Relaxed structures from a DFT study of the aqueous cleavage of the Ge-H bond of Ge(SiH3)3-H (a cluster model of SiGe) by HF with H3O⁺; 3 further explicit waters, its parts already together

They can include metastable forms and fragments. Learned potentials proposed many of the starting structures.

The reactants' complex (1 F, 1 Ge, 20 H, 4 O and 3 Si atoms, charge +1, singlet), relaxed in B3LYP-D4 in a continuum of water:
29
pbc="F F F"
Si -1.06 -2.682 2.329
Ge -0.011 -0.791 1.309
Si 0.147 1.022 2.859
Si 2.164 -1.383 0.514
H -0.885 -0.336 0.123
F -2.634 0.596 -2.119
O -1.744 2.326 -0.773
O -0.837 -1.154 -2.565
O 1.248 0.121 -2.696
O 0.936 2.242 -1.035
H -1.18 -3.803 1.36
H -2.421 -2.332 2.815
H -0.252 -3.147 3.487
H -1.203 1.465 3.296
H 0.84 2.177 2.228
H 0.921 0.607 4.058
H 2.904 -0.184 0.043
H 2.937 -2.004 1.622
H 2.074 -2.361 -0.601
H 1.176 0.92 -2.108
H -2.231 1.377 -1.493
H -0.749 2.306 -0.821
H -1.972 2.174 0.16
H -1.578 -0.492 -2.382
H -0.779 -1.732 -1.782
H 0.106 -0.583 -2.63
H 1.391 0.457 -3.596
H 1.277 3.074 -1.403
H 1.413 2.122 -0.196

The products' complex (1 F, 1 Ge, 20 H, 4 O and 3 Si atoms, charge +1, singlet), relaxed in B3LYP-D4 in a continuum of water:
29
pbc="F F F"
Si -1.018 -0.25 -1.534
Ge 0.358 -1.929 -0.499
Si -0.194 -4.197 -1.081
Si 2.706 -1.479 -0.247
H 1.917 1.456 -1.748
F -0.217 -1.866 1.278
O -2.582 1.601 1.709
O -1.136 3.511 0.334
O 1.059 2.155 1.321
O -0.443 0.452 2.448
H -0.755 -0.286 -2.994
H -2.439 -0.581 -1.266
H -0.699 1.089 -0.991
H 0.531 -5.125 -0.178
H -1.658 -4.4 -0.946
H 0.222 -4.43 -2.486
H 3.303 -2.542 0.599
H 3.336 -1.486 -1.59
H 2.893 -0.157 0.4
H 2.131 1.149 -2.41
H -3.127 1.081 1.098
H -0.352 -0.448 2.031
H -2.187 2.325 1.163
H -1.255 4.445 0.573
H -1.231 3.482 -0.632
H 1.587 1.791 0.592
H 0.365 2.714 0.893
H 0.247 1.086 1.995
H -1.365 0.839 2.169
